rev-vdW-DF2 gives an ordered monolayer of the thiol C12H26S (R-SH → RS* + ½ H2, R = dodecyl) on bare Cu(100) (3.94 molecules per nm², 1 per cell) (remark: this kind of calculation missed its lab check; without the metal adatoms that real thiolates bind; such changes were mostly too negative) a ΔWF upon coating of -1.50 eV.